Computed values

Cu [Fm-3m], (111) cleavage through a layer of substitutional Zr on Cu sites, Γ_Zr = 4.52 nm⁻² (1 per 4 primitive 2D cells), cell charge q = 0, cleaved between atomic planes spaced by 2.06 Å
functional: r²SCAN+rVV10 on r²SCAN geometries
remark: not checked against measurements
relaxed work of separation (both faces together): 3.03 J/m²